Simulation summary

PBE0 gives the Sc-In pair (Sc_Hf–In_Hf) in monoclinic HfO2 [#14] a pairing energy for In_Hf^0 + Sc_Hf^0 ⇌ (In_Hf-Sc_Hf)^0 (positive = bound) of 0.21 eV, a pairing energy for In_Hf^0 + Sc_Hf^-1 ⇌ (In_Hf-Sc_Hf)^-1 (positive = bound) of 0.18 eV and a pairing energy for In_Hf^-1 + Sc_Hf^-1 ⇌ (In_Hf-Sc_Hf)^-2 (positive = bound) of -0.17 eV.